Computed values

When the gas-phase reaction Zn(NEt2)2 → ZnH(NEt2) + EtN=CHMe is calculated with transition-state theory on ωB97M(2)//PBE0-D3(BJ) (remark: not checked against measurements), the log10 of the high-pressure rate constant in s⁻¹ (200 °C) is -6.7, the log10 of the high-pressure rate constant in s⁻¹ (300 °C) is -3.1 and the log10 of the high-pressure rate constant in s⁻¹ (400 °C) is -0.5.
We ran rev-vdW-DF2 on SiMe3(OMe) adsorbed on bare θ-TaN(0001), ending in Ta (coverage 1.12 × 10¹⁴ cm⁻², molecular state) (remark: the same calculation in r2SCAN+rVV10 missed its lab check; the surface is metastable, as it has a lower form; at best metastable, as a reacted form is lower in r2SCAN+rVV10) and found that its adsorption energy (negative if bound) is -0.85 eV.